DFT results

Calculations on a sheet of PbCdTe2 in R3m (2 layers) with PET-OMat-S+D3(BJ) (machine-learned potential) yield a cleavage energy E_cl of 0.33 J m-2.
With MACE-MPA-0+D3(BJ) (machine-learned potential), we obtain for a two-dimensional crystal of Ti2Sn3S10 in C2/m, no. 12 (2 layers) a cleavage energy E_cl of 0.43 J m-2.
With PBE+D3(BJ), we obtain for a two-dimensional crystal of ordered Hf0.5Zr0.5Se2 in P21/m, no. 11 (1 layer) a cleavage energy E_cl of 0.44 J m-2.
With PBE+D3(BJ), we obtain for a two-dimensional crystal of BiSbTe3 in Cm, no. 8 (2 layers) a cleavage energy E_cl of 0.64 J m-2.
Calculations on a two-dimensional crystal of ordered InSe0.75S0.25 in Pm, no. 6 (2 layers) with PBE+D3(BJ) yield a cleavage energy E_cl of 0.30 J m-2.
Calculations on a two-dimensional crystal of PbSi3C3Sn in R3m, no. 160 (1 layer) with rev-vdW-DF2 yield a cleavage energy E_cl of 0.46 J m-2.
With rev-vdW-DF2, we obtain for a two-dimensional crystal of Sc2Ge2S5 in P-3m1, no. 164 (1 layer) a cleavage energy E_cl of 0.29 J m-2.
Calculations on a sheet of Janus PtSSe in P3m1 (2 layers) with PBE+D3(BJ) yield a cleavage energy E_cl of 0.71 J m-2.
With PBE+D3(BJ), we obtain for a two-dimensional crystal of ordered W0.5Mo0.5Te2 in Pm, no. 6 (1 layer) a cleavage energy E_cl of 0.58 J m-2.
With PBE+D3(BJ), we obtain for a two-dimensional crystal of Sb2SeTe2 in R3m, no. 160 (2 layers) a cleavage energy E_cl of 0.50 J m-2.
Calculations on a sheet of MgH4ZnO4 in P2/m (2 layers) with MACE-MPA-0+D3(BJ) (machine-learned potential) yield a cleavage energy E_cl of 0.39 J m-2.
Calculations on a sheet of Ge4SSe3 in Pmc21 (1 layer) with LDA yield a cleavage energy E_cl of 0.47 J m-2.